Calculated properties

| crystal | case | theory | remark | result |
|---|---|---|---|---|
| one Ta atom on free-standing pristine hexagonal bilayer SiO2 | - | RPBE on r²SCAN+rVV10 geometries | not checked against measurements; a lower path may be missing; a trap on the path costs more to leave; assumes that the spin changes freely | through-sheet diffusion barrier from where the atom lands 1.28 eV |
| aqueous conversion of [Co(CH2N5)(OH)(H2O)3] (trigonal bipyramidal, quartet, ligand bound by 1 ring N) to [Co(CH2N5)(OH)(H2O)4] (octahedral, quartet, ligand bound by 1 ring N) | balanced by liquid water; ligand, in any protonation state: 5-aminotetrazolate | ωB97M-V/SMD//B3LYP-D4 with no outer waters | not checked against measurements | standard free energy change ΔG° at 25 °C 3.9 kJ/mol |
| amorphous InGaZnO4 of low density (4.75 g/cm³) | 11 O atoms (those within 4 Å of the defect) at interstitial H (charge -1; as H on metal; nearest metals In at 1.9 Å, In at 1.9 Å, Ga at 3.2 Å, Ga at 3.2 Å and Zn at 3.3 Å) | r2SCAN meta-GGA | not checked against measurements; a learned potential made the glass; usually not the lowest form at this charge; includes a lasting rearrangement of the glass; without the cell's charged background, about 0.2 eV higher per unit of positive charge | average initial-state O 1s BE shift vs. the same atoms in the defect-free cell -0.30 eV |
| OH/H-terminated Si(100)-(2×1) (one of each per dimer, all OH on the same side of the dimer row) | band of the C-H stretch of CH2 bonded to C and N (the higher in wavenumber of 2 such; one mode per cell) at the reacting site after the step O-H* + Hf(NEtMe)4 → O-Hf(NEtMe)3* + HNEtMe, 1.2 nm² cell | DFT (PBEsol) | not checked against measurements; the product may have lower forms; rough, from few k-points | IR band intensity per simulation cell (sum over both field directions parallel to the surface) 15 km/mol |